Simulation summary

- CsSb(PO4)2 (space group P-3): r2SCAN rms displacement at 298 K (Cs, c) 0.161 Å, rms displacement at 298 K (Cs, perpendicular to c) 0.136 Å, rms displacement at 298 K (Sb, c) 0.097 Å, rms displacement at 298 K (Sb, perpendicular to c) 0.065 Å, rms displacement at 298 K (P, c) 0.090 Å, rms displacement at 298 K (P, perpendicular to c) 0.076 Å